Computed values

formula; space group; system; functional; remark; result
non-crystalline In–Ga–Zn oxide with [In]:[Ga]:[Zn] = 1:4:1; -; Zn atom (bonded to 3 O at 1.91 to 1.93 Å), quenched, defect-free, sample ID 4; LAK on r2SCAN geometries; "such values missed their lab check; a learned potential made the glass"; quadrupole coupling C_Q of ⁶⁷Zn 48.5 MHz
bare α-Al2O3(0001); -; "reaction SiH3* → SiH2* + H* (further dissociation; following SiH3(NiPr2) → SiH3* + NiPr2*; the grafted Si is bonded to one O of the surface), 1.37 nm² cell"; RPBE//r2SCAN+rVV10; not checked against measurements; "reaction energy -0.34 eV; reaction energy (to the product, at the best site found) -0.61 eV"
fluorinated monoclinic HfO2(-111) surface (18.3 F/nm²); -; "surface Hf atom (bonded to 3 O and 4 F, and to F of the adsorbate; 2.2 Å below the adsorbate-free surface's top heavy atom) beside intact adsorbed MoF6, adsorbed at a surface density of 0.76 × 10¹⁴ per cm²"; PBEsol ΔSCF on r2SCAN+rVV10 geometries; "its lab check passed, but had no case like this; the surface is metastable, as it has a lower form; a bond of the surface opens; less sure for a transition metal in a compound"; core-level Hf 4f7/2 binding-energy shift (relative to the substrate's own line) 1.03 eV
copper dialuminide; I4/mcm, no. 140; C16 structure, (011)[11-1] shear, all other stress components relaxed; r2SCAN meta-GGA; -; "volume change (at 14% shear strain) 1.2 %; volume change (at 17.5% shear strain) 1.8 %; volume change (at 21% shear strain) 2.6 %; volume change (at 22.6% shear strain) 3.0 %; volume change (at 24.5% shear strain) 3.4 %; volume change (at 28% shear strain) 4.5 %"
silicon; -; Te-Te pair (TeSi–TeSi), charge +1, spin 1/2, about C3v symmetry, nucleus: Te with 3 Si at 2.56 to 2.57 Å, part of the defect, 2.56 Å from the atom with the most spin; DD-PBE0 on HSE06 geometries; "probably depends on the cell's size; the isotropic part lacks core polarization"; "isotropic ¹²⁵Te hyperfine coupling a -1710 MHz; axial ¹²⁵Te hyperfine coupling b (A∥ = a + 2b) -40.8 MHz"
bare hexagonal La2O3(0001); -; etch step COF2(g) → COF (on 1 La and 1 O) + F (on 3 La), with the surface's La-O formed (COF2 breaking its C-F bond), 1.20 nm² cell; rev-vdW-DF2//r2SCAN+rVV10; not checked against measurements; reaction energy (from the separated reactants to the product) -2.36 eV
an In vacancy with added 2 H near the interface of amorphous HfO2 on amorphous In2O3; -; 3.0 Å into the amorphous In2O3 from interface 1; HSE06 hybrid DFT; "one site in one model; a metastable level; the glass itself may hold the carrier; includes a wider rearrangement of the stack; a broken-symmetry spin state; this method missed its lab check"; "transition level above valence band of amorphous In2O3 (+5/+4) 1.39 eV; transition level above valence band of amorphous In2O3 (+4/+3) 0.53 eV"
cubic Y2O3; Ia-3; Ca on Y's site next to Ge on Y's site, in its lowest form at each charge; HSE06 hybrid DFT; not checked against measurements; "transition level above valence band (+2/+1) 0.53 eV; pressure coefficient of the transition level's height above the valence band (+2/+1) -22 meV/GPa; pressure coefficient of the transition level's depth below the conduction band (+2/+1) 51 meV/GPa"
one F atom on freestanding h-BN monolayer with a V_B defect having its 3 rim sites occupied by substitutional O; -; -; rev-vdW-DF2 on r2SCAN+rVV10 geometries; "r2SCAN+rVV10 missed the one such barrier measured; bonds of the sheet break open; partly strain, at r2SCAN+rVV10's lattice constant"; "barrier to pass through the sheet from where it lands 1.91 eV; energy relative to the free atom (at the transition state for passing through) -0.24 eV; energy relative to ½ F2 (at the transition state for passing through) 0.93 eV; energy relative to an adatom on the pristine sheet (at the transition state for passing through) 1.84 eV"
bare Pd(111); -; C atom (bonded to 3 H and C) of intact adsorbed EtOH, coverage 0.95 per nm²; r2SCAN+rVV10; -; "shortest bond length C-H 1.09 Å; longest bond length C-H 1.10 Å; bond length C-C 1.50 Å; height above the adsorbate-free surface's top heavy atom 3.2 Å"
bare Mo(110) slab; -; "Cl atom (in Cl3Ta; bonded to Ta) of reacted TaCl5 (split into Cl3Ta (on Mo) and 2 × Cl (on Mo)), adsorbed at a surface density of 0.89 × 10¹⁴ per cm²"; PBEsol ΔSCF on r2SCAN+rVV10 geometries; "not checked against measurements; other products may be lower; a charge-transfer final state, so the main line may lie higher"; core-level Cl 2p3/2 binding-energy shift (relative to Cl bonded to Ta in gaseous TaCl5, a mean over 5 such atoms, after adding the adsorbate-free surface's work function) -2.56 eV
iridium; Fm-3m, no. 225; Mn–Mn solute pair (both atoms on Ir lattice sites), supercell size 108 sites, actual separation 4.72 Å, lattice-site separation 4.72 Å, 2 shared neighboring host atoms, ↑↓ spin configuration; RPBE on rescaled r2SCAN geometries; the same calculation in r2SCAN missed its lab check on indium's pairs in Cu and Ag; binding energy (positive if they attract) -0.013 eV
(0001)-cut slab of B4 (wurtzite, P63mc) ZnO with 6 cationic layers and vacuum on both sides; -; 2×2 slab, positive and negative faces covered with OH⁻ and H⁺, respectively, at 4 per 36 Å² each; r2SCAN+rVV10; "not checked against measurements; unsure, as the film's gap is nearly or fully closed in r2SCAN+rVV10; without spin, though a triplet is lower in r2SCAN+rVV10; some molecules are loosely bound and turn easily; sensitive to the arrangement of H"; vacuum level at the polarization's positive face minus that at its negative face -0.05 eV
C substituting for N near the Si3N4/GaN interfaces on both polar faces; -; at a depth of 3.9 Å in GaN, measured from interface 1 between its Ga face (0001) and Si3N4; TASK; "one site in one model; shallow levels aren't counted"; "stable charge with the Fermi level at the VBM of GaN 0.00 e; stable charge with the Fermi level at the CBM of GaN -1 e"
amorphous In-Ga oxide (In:Ga = 1:1); -; "O atom (bonded to 3 Ga; 2.87 Å from the defect) at interstitial H (charge -1; as a hydroxyl; nearest metals Ga at 2.5 Å, In at 2.5 Å, In at 2.7 Å, In at 2.7 Å and In at 2.8 Å)"; LAK on r2SCAN geometries; "such values missed their lab check; a learned potential made the glass; it may ionize in a larger cell; metals trap two of the electrons, and in HSE06 such forms are almost never as stable as charge +1; includes a lasting rearrangement of the glass"; quadrupole coupling C_Q of ¹⁷O 4.87 MHz
TiN(001)/a-HfO2/TiN(001) stack; -; "Ti on Hf's site (2.1 Å into the amorphous HfO2 from the electrode's outer plane; nearest its centre are Ti at 0.0 Å, O at 1.9 Å and N at 2.0 Å) in a stack"; PBEsol on r2SCAN geometries; "atoms' shifts narrowly missed their lab check; one small model of the interface; the stack has a lower, rebuilt form"; "initial-state O 1s binding-energy shift caused by the defect (one atom 1.9 Å from the defect's centre) 0.12 eV; initial-state N 1s binding-energy shift caused by the defect (one atom 2.0 Å from the defect's centre) 0.17 eV; initial-state O 1s binding-energy shift caused by the defect (one atom 2.1 Å from the defect's centre) -0.12 eV; initial-state O 1s binding-energy shift caused by the defect (one atom 2.2 Å from the defect's centre, the lower in value of 2 sorts there) -0.33 eV; initial-state O 1s binding-energy shift caused by the defect (mean over 2 atoms 2.2 Å from the defect's centre, the higher in value of 2 sorts there) -0.13 eV; initial-state Ti 2p binding-energy shift caused by the defect (one atom 2.8 Å from the defect's centre) -0.02 eV"
zircon-type hafnium orthosilicate; -; Ti-P pair (TiHf–PSi), charge -1, spin 1, about Cs symmetry, nucleus: Si with 4 O at 1.60 to 1.63 Å, 3.51 Å from the atom with the most spin; HSE06 hybrid DFT; the isotropic part lacks core polarization; "principal ²⁹Si hyperfine value (smallest in size) -3.70 MHz; principal ²⁹Si hyperfine value (middle in size) -4.39 MHz; principal ²⁹Si hyperfine value (largest in size) -5.17 MHz"
Sn-doped Σ13 (31-40)[0001] symmetric tilt grain boundary in hcp Ru; -; solute swapped for a Ru atom 2.2 Å from the plane of the boundary, one per 0.83 nm² of boundary area; r2SCAN meta-GGA; this method missed its lab check; segregation energy from a substitutional site in bulk Ru (negative if bound) -0.62 eV
α-cristobalite SiO2(101) with a single-silanol density of 4.9 nm⁻²; -; "reaction O-AlMe2* + H2 → O-AlHMe* + CH4 (co-reactant's ligand exchange; following O-H* + AlMe3 → O-AlMe2* + CH4; the grafted Al is bonded to one O and one OH of the surface), cell area 1.63 nm²"; transition-state theory on r2SCAN+rVV10; this method missed its lab check on barriers; "log10 of the rate of crossing the barrier in s⁻¹ (from the gas at 1 Torr, per free site, 100 °C) -17.5; log10 of the rate of crossing the barrier in s⁻¹ (from the gas at 1 Torr, per free site, 200 °C) -12.8; log10 of the rate of crossing the barrier in s⁻¹ (from the gas at 1 Torr, per free site, 300 °C) -9.7; log10 of the rate of crossing the barrier in s⁻¹ (from the gas at 1 Torr, per free site, 400 °C) -7.5"
non-crystalline In–Ga–Zn oxide with [In]:[Ga]:[Zn] = 2:1:1; -; "In atom (bonded to 6 O; 3.62 Å from the defect) at an O vacancy (charge 0; the missing O was bonded to 1 In and 2 Ga; nearest metals In at 1.6 Å, Ga at 1.7 Å, Ga at 2.2 Å, Zn at 3.4 Å and Zn at 3.5 Å)"; LAK on r2SCAN geometries; "such values missed their lab check, which had only other elements; a learned potential made the glass"; quadrupole coupling C_Q of ¹¹⁵In -123 MHz
the reaction CH3CH2CH3* → CH3CHCH3* + H* on W(110); -; -; optB88-vdW//rev-vdW-DF2; the same calculation in rev-vdW-DF2 missed its lab check; "activation barrier from the adsorbed reactant 0.70 eV; energy of the transition state relative to the gas-phase reactant 0.26 eV"
reactant adduct in the vapor-phase ligand-exchange step ZrHF3 + BH3 → ZrH2F2 + BH2F; -; spin-zero state; ωB97X-D3(BJ); -; "Zr-F distance (bond that the reaction breaks) 1.90 Å; Zr-F Mayer bond order (bond that the reaction breaks) 0.95; B-H distance (bond that the reaction breaks) 1.25 Å; B-H Mayer bond order (bond that the reaction breaks) 0.73; Zr-H distance (bond that the reaction forms) 2.15 Å; Zr-H Mayer bond order (bond that the reaction forms) 0.23"
amorphous Ta2O5; -; one Kr atom, at one cell's bottleneck, in a ring of 8 Ta and 8 O atoms, centred 1.63 Å from the nearest atom of the undisturbed glass, closest contact Kr to O 2.58 Å; rev-vdW-DF2 on r2SCAN+rVV10 geometries; "not checked against measurements; a learned potential made the glass; bonds of the glass change"; "barrier to permeation (highest point of the easiest path through the glass, relative to the free gas) 3.87 eV; barrier to diffusion (highest point of the easiest path through the glass, relative to the lowest site) 3.29 eV"
non-crystalline In–Ga–Zn oxide with [In]:[Ga]:[Zn] = 3:2:1; -; "O atom (bonded to 3 In; 3.74 Å from the defect) at interstitial H (charge +1; as a hydroxyl; nearest metals Zn at 2.3 Å, Ga at 2.4 Å, In at 2.6 Å, Ga at 3.0 Å and In at 3.0 Å)"; LAK on r2SCAN geometries; "such values missed their lab check; a learned potential made the glass"; quadrupole coupling C_Q of ¹⁷O 5.64 MHz
bimolecular oxidative-addition reaction between Pt(CH2CHCH2)2(g) and H2O(g) producing PtH(CH2CHCH2)2(OH)(g); -; -; transition-state theory with Eckart tunneling on r2SCAN-D4//ωB97X-D3(BJ); "the same calculation in ωB97M-V missed its lab check on rates; part of the path wasn't followed, so the barrier may be higher; may be far slower at low pressure"; "log10 of the rate constant in cm³ molecule⁻¹ s⁻¹ (100 °C, high-pressure limit) -35.7; log10 of the rate constant in cm³ molecule⁻¹ s⁻¹ (200 °C, high-pressure limit) -30.9; log10 of the rate constant in cm³ molecule⁻¹ s⁻¹ (300 °C, high-pressure limit) -27.6; log10 of the rate constant in cm³ molecule⁻¹ s⁻¹ (400 °C, high-pressure limit) -25.3"
fluorinated monoclinic HfO2(-111), with 18.3 F per nm²; -; "reaction Hf(NMe3)2* + 4 F* → Hf vacancy + HfF4(NMe3)2(g) at a top Hf atom (originally bonded to 6 F; already out on the surface, 6.3 Å from its lattice site), in a rebuilt form of the surface, 1.31 nm² cell"; rev-vdW-DF2//r2SCAN+rVV10; "not checked against measurements; includes a rearrangement of the surface; the surface has many rebuilt forms, and lower ones may exist; the surface is metastable, as it has a lower form"; desorption energy of the etch product 2.82 eV
amorphous ternary oxide containing indium and zinc in a mole ratio of 1 to 2; -; O atom (neighbours Zn at 1.90 Å (which has 4 O), Zn at 2.07 Å (4 O), In at 2.24 Å (5 O), In at 2.26 Å (6 O)), defect-free quenched configuration #4, spectral broadening 1 eV, measured ZnO peak used as the energy calibration standard; r2SCAN with a full core hole; "not checked against measurements; a learned potential made the glass"; "peak cross-section of the O K-edge absorption (1st of 3 peaks) 0.96 Mb; peak cross-section of the O K-edge absorption (2nd of 3 peaks) 0.88 Mb; peak cross-section of the O K-edge absorption (3rd of 3 peaks) 0.39 Mb"
SiO2 on Si(001); -; "O atom (bonded to 1 Si at 1.59 Å and 1 Sb at 1.92 Å with an angle of 170°; bonded to the added Sb; 3.8 Å into the amorphous SiO2 from the interface) at a Si dangling bond (backed by three O) with Sb in place of the Si (charge 0; 3.0 Å into the amorphous SiO2 from the interface) in a stack"; PBEsol ΔSCF on HSE06 geometries; "atoms' shifts narrowly missed their lab check; one small model of the interface"; "core-level O 1s binding-energy shift (relative to the mean line inside the amorphous SiO2 without the defect) -1.05 eV; initial-state part of the O 1s shift (relative to the mean line inside the amorphous SiO2 without the defect) -0.33 eV; final-state (screening) part of the O 1s shift (relative to the mean line inside the amorphous SiO2 without the defect) -0.72 eV"
non-crystalline In–Ga–Zn oxide with [In]:[Ga]:[Zn] = 10:1:1; -; O atom (bonded to 2 In and 2 Zn at 2.01 to 2.20 Å), quenched, defect-free, sample ID 6; r2SCAN with semicore states; "such values missed their lab check; a learned potential made the glass; the sign means little, as η is near 1"; quadrupole coupling C_Q of ¹⁷O 2.53 MHz
non-crystalline In–Ga–Zn oxide with [In]:[Ga]:[Zn] = 2:3:1; -; "O atom (bonded to 1 In and 2 Ga; to 2 In and 2 Ga without the defect; 2.56 Å from the defect) at interstitial H (charge -1; as a hydroxyl; nearest metals Zn at 2.4 Å, In at 2.5 Å, In at 2.5 Å, Ga at 2.7 Å and Ga at 2.7 Å)"; r2SCAN meta-GGA; "such values missed their lab check; a learned potential made the glass; metals trap two of the electrons, and in HSE06 such forms are almost never as stable as charge +1"; "quadrupole coupling C_Q of ¹⁷O 3.39 MHz; field-gradient asymmetry η 0.57"
dissociation of adsorbed CH2NH2 into adsorbed CH2 and NH2 on the Al-terminated Ni2Al3(10-11) surface; -; -; rev-vdW-DF2; not checked against measurements; reaction energy (each species adsorbed separately) -1.09 eV
wurtzite GaN; P63mc; As on N's site next to Zn on Ga's site, charge 0, spin 1/2, about Cs symmetry, nucleus: Zn with 3 N at 1.96 Å and 1 As at 2.37 Å, part of the defect, 2.37 Å from the atom with the most spin; DD-PBE0 on HSE06 geometries; -; "quadrupole coupling eQVzz/h of ⁶⁷Zn 52.4 MHz; net spin on the atom (in its Voronoi cell) 0.101 electrons"